First-principles data

Crystal, Symmetry, Case, Method, Remark, Result
hexagonal close-packed Zn, -, "(10-10) face, 13.8 Å film", PBEsol, -, electronic density of states near the Fermi level (within about 0.4 eV) 0.266 states/eV per atom
TaNbC2, R-3m, "(010) surface, 4.7 Å film", PBE, -, E_vac − E_F 4.15 eV
Li2AuGa, F-43m, "(110) surface, 8.7 Å film", PBE+rVV10L, -, E_vac − E_F 3.95 eV
K2PtCl4, P4/mmm, -, PBE0@PBE, -, calculated largest energy gap near the Fermi level 3.987 eV; calculated HOMO-LUMO gap 3.987 eV
CoCu2, C2/m, -, MACE-MPA-0 (machine-learned potential), -, shear modulus (VRH average) 64.74 GPa; Young's modulus (Voigt–Reuss–Hill average) 169.6 GPa; Hill-averaged Poisson ratio 0.310; polycrystalline P-wave velocity 5.159 km s⁻¹; polycrystalline transverse sound velocity 2.708 km s⁻¹; θ_D^el 397.6 K
CoAg, P-6m2, "(11-20) surface, 5.4 Å film", LDA, -, magnetic moment per atom 0.90 μB/atom
CdZn3S2Te2, Cmm2, -, MS2, -, calculated largest energy gap near the Fermi level 0.939 eV; calculated HOMO-LUMO gap 0.939 eV
CuScSe2, I-42d, "(110) face, 8.0 Å film", PBEsol, -, valence band maximum below the vacuum level 5.86 eV
In3Al3P4As2, Cm, "neutral P vacancy (site 3 of 4), 36-atom cell", PBE, -, calculated largest energy gap near the Fermi level 0.749 eV; calculated HOMO-LUMO gap 0.000 eV
Li2TaNbO6, R-3, "(11-20) face, 10.4 Å film", PBEsol, doubtful: it includes the strain energy of another functional's geometry, surface energy γ 1.06 J/m^2
YAlN2, P3m1, "(11-20) face, 6.9 Å film", PBEsol, -, average nearest-neighbor distance ⟨d_NN⟩ 1.930 Å; z_max − z_min of the slab's atomic positions 5.620 Å; shortest nearest-neighbor distance 1.817 Å
Zr3TiN2, Amm2, "(010) face, 7.7 Å film", PET-MAD-S 1.6 (machine-learned potential), -, surface energy γ 2.38 J/m^2
Ge-III, -, "(001) face, 10.5 Å film, hydrogen-capped", PBEsol, -, EA 3.90 eV
SnGeSiN4, P2_1/m, "(010) face, 6.3 Å film", r2SCAN, -, average nearest-neighbor distance ⟨d_NN⟩ 1.755 Å; z_max − z_min of the slab's atomic positions 5.202 Å; shortest nearest-neighbor distance 1.619 Å
orthorhombic BaCl2, Pnma, "neutral Cl vacancy (12-fold site), 24-atom cell, Cl-rich", r2SCAN, -, E_form 4.66 eV
LiGaCl4, C2/m, "2D form, 3 layers", LDA, -, calculated bandgap energy 3.00 eV
NaTl-type LiCd, Fd-3m, "(111) face, 7.8 Å film", PBEsol, -, electronic density of states near the Fermi level (within about 0.2 eV) 0.372 states/eV per atom
PbGe3SeSTe2, Pm, -, PBE, -, a 6.126 Å; b lattice parameter 4.159 Å; c-axis lattice parameter 8.619 Å
Co5Ge2Si3, C2/m, "(100) face, 17.9 Å film", PBEsol, -, average nearest-neighbor distance ⟨d_NN⟩ 2.313 Å; z_max − z_min of the slab's atomic positions 16.91 Å; shortest nearest-neighbor distance 2.179 Å
InGaAsSb, P3m1, "neutral Ga-on-Sb antisite, 36-atom cell", PBEsol, -, mean outward relaxation of the nearest neighbours around the defect -0.152 Å; largest displacement of a host atom 0.185 Å
Y4Hf3SnO14, R-3m, -, MACE-MPA-0 (machine-learned potential), -, bulk modulus B 181 GPa
Pt8GeSi7, Pm, -, PBE, -, density 12.19 g/cm³; average nearest-neighbor distance ⟨d_NN⟩ 2.441 Å; a 5.681 Å; b lattice parameter 3.638 Å; c-axis lattice parameter 12.06 Å; conventional unit-cell parameter β 90.06 °
Ru2Pt2NiAl5, P4mm, "(110) face, 6.5 Å film", PBEsol, -, E_vac − E_F 4.67 eV
sellaite (MgF2), -, "(001) face, 7.7 Å film", WC, -, valence band maximum below the vacuum level 7.80 eV